Formula & Space group & System & Theory & Remark & Result \\
\hline
amorphous InGaO_x (In/Ga = 1/2) & - & O atom (bonded to 2 In and 1 Ga at 1.84 to 2.19 Å), defect-free, quenched sample 2 & r2SCAN with semicore states & such values missed their lab check; a learned potential made the glass & oxygen-17 quadrupolar coupling C_Q 4.90 MHz \\
AuCu3-type YIn3 & Pm-3m & r2SCAN structure & LAK & - & ρ₀λ product (constant mean free path approximation) 11.7 ×10⁻¹⁶ Ω m² \\
chlorine-covered silicon (110) surface & - & reaction GeH2(g) + Cl* → GeH2Cl* (insertion in a surface bond) at a surface Si atom, 1.25 nm² cell & HSE06-D3(BJ)//r2SCAN+rVV10 & not checked against measurements; includes the strain of a crowded layer & transition-state energy relative to the adsorbed state 0.51 eV; saddle-point energy relative to the separated reactants 0.05 eV; ΔE‡_rev 0.42 eV; effective energy barrier (largest climb from any state to any later state on the path) 0.51 eV \\
Ni grown pseudomorphically on Au(111) & - & - & r2SCAN+rVV10 & - & misfit strain ε_m of the film, referenced to its own fcc (111) (tensile positive) 18.3 % \\
aqueous protolysis reaction [Ga(NH3)(H2O)5]³⁺ ⇄ [Ga(NH3)(OH)(H2O)4]²⁺ + H⁺ & - & - & ωB97M-V/SMD//B3LYP-D4 with no outer waters and a literature proton hydration energy & this method missed its lab check; the method's mean absolute error on like measurements is 4.1 log units & acidity constant pK_a at 25 °C -4.6; standard Gibbs free energy of reaction at 25 °C -26.1 kJ/mol \\
gas-phase ion-pair formation e⁻ + Sn(allyl)Me3 → SnMe3⁺ + allyl⁻ + e⁻ & - & - & PBE0-D3(BJ)//ωB97X-D3(BJ) & not checked against measurements & reaction threshold energy from thermochemistry at 0 K 8.12 eV \\
amorphous InGaZnO4 with a low mass density of 4.75 g cm⁻³ & - & O atom (neighbours Ga at 1.80 Å (which has 4 O), Zn at 1.90 Å (4 O), Zn at 2.01 Å (4 O); 1.72 Å from the defect) at an O vacancy (charge +2; the missing O was bonded to 1 In, 1 Ga and 1 Zn; nearest metals Zn at 1.7 Å, In at 2.3 Å, Ga at 2.3 Å, Ga at 3.3 Å and Zn at 3.5 Å) & r²SCAN & not checked against measurements; a learned potential made the glass; without the cell's charged background, about 0.2 eV higher per unit of positive charge; with the core hole its sign may differ & initial-state O 1s core-level shift (CLS) from the mean O binding energy in the defect-free film 0.66 eV; initial-state O 1s core-level binding energy shift relative to the same atom in the defect-free structure 0.92 eV \\
trigonal diniobium nitride & #162 & cobalt diffusion by exchange with a vacancy, on Nb's site, paired with a vacancy of Nb & r²SCAN & this method missed its lab check; a lower path may be missing & activation energy of diffusion at a fixed vacancy concentration 2.45 eV \\
Ni adatom on Ni-terminated δ-Ni2Si(100) & - & ideal cut, lowest-energy termination & PBEsol & the same calculation in r2SCAN missed its lab check on pure metals' adatoms & E_m (∥ [010]) 1.15 eV; E_a of diffusion ∥ [010], formation energy included, stoichiometric crystal at 300 °C 1.59 eV; E_TS − E(lowest metastable state) on the migration path along [010] 0.61 eV \\
interstitial-type H defect near the boundary of non-crystalline Al2O3 on non-crystalline InGaZn4O7 & - & 1.5 Å into the amorphous Al2O3 from interface 2, bonded to 1 O at charge +1, bonded to 2 Al at charge -1 & r²SCAN & one site in one model; shallow levels aren't counted; its depth differs with its charge & most stable charge state over the full E_F range of the a-InGaZn4O7 bandgap 1 e \\
substrate-free HfO2 film 6 cation layers thick, cut parallel to the (100) plane of the antipolar Pbca crystal & - & indexed on a 10.0 × 5.2 × 5.0 Å cell, at +1.5% biaxial strain, bare & one-shot HSE06 on r2SCAN+rVV10 orbitals and geometries & not checked against measurements; it may have no barrier to the lower form; only metastable; the k-mesh can miss a band edge & electron affinity from the bulk CBM, averaged over both surfaces 2.67 eV \\
hafnon (hafnium silicate) & - & F_O–V_O pair, charge +1, C1 symmetry & PBEsol at r2SCAN's lattice & - & d(F–Si) at the defect 1.812 Å \\
gaseous Hf(OtBu)3 & - & name: tris(tert-butoxo)hafnium & binary-encounter-Bethe (BEB) theory on Hartree-Fock orbitals with an ωB97M-V threshold & not checked against measurements; Hartree-Fock's electronic state may differ from DFT's & Maxwellian electron-impact ionization rate coefficient at T_e = 2 eV 1.6e-15 m³/s; Maxwellian electron-impact ionization rate coefficient at T_e = 3 eV 8.7e-15 m³/s; Maxwellian electron-impact ionization rate coefficient at T_e = 5 eV 4.9e-14 m³/s; Maxwellian electron-impact ionization rate coefficient at T_e = 10 eV 2.6e-13 m³/s \\
an isolated pair of neutral Be and Zn atoms & - & lowest electronic state found, relative to the separate atoms & scalar-relativistic ωB97M-V & not checked against measurements & interatomic potential energy U(r) at r = 2.4 Å 0.191 eV \\
V_O in a-In-Ga-Zn-O (In:Ga:Zn = 1:1:2) & - & 162-atom sample no. 7 & DD-PBE0 + transition-state theory with r2SCAN prefactors & a learned potential made the glass; not checked against measurements; corrected for the glass's own relaxation & log D (base 10, D in cm²/s) for the +2 charge state at 100 °C -21.2; log D (base 10, D in cm²/s) for the +2 charge state at 200 °C -16.8; log D (base 10, D in cm²/s) for the +2 charge state at 300 °C -14.1; log D (base 10, D in cm²/s) for the +2 charge state at 400 °C -12.3 \\
alpha-quartz silica & #154 & As_Si, net spin 1 μB at charge 0 and 0 μB at charge -1 & HSE06 + one-dimensional multiphonon theory & one charge is never the lowest (negative U); such values missed their lab check badly, and real capture can be far faster & direct multiphonon electron capture cross-section at 300 K, charge state 0 7.7e-18 cm²; direct multiphonon electron capture cross-section at 150 K, charge state 0 2e-18 cm²; direct multiphonon electron capture cross-section at 450 K, charge state 0 2.9e-17 cm²; electron trapping coefficient at 300 K via direct multiphonon emission, trap charge state 0 prior to capture 1.3e-10 cm³/s; E_a of the electron capture cross section around 300 K, defect initially in charge state 0 0.07 eV \\